First-principles data

1. Au2ZnSiSe2Te2 in C2: r²SCAN (remark: without LO-TO splitting) highest-frequency Γ mode without LO–TO splitting 369 1/cm
2. tetragonal Co2NiSn in P4/mmm, #123, at the lattice parameters of Co2NiGa: HSE06 (remark: without LO-TO splitting) highest-frequency Γ mode without LO–TO splitting 308 1/cm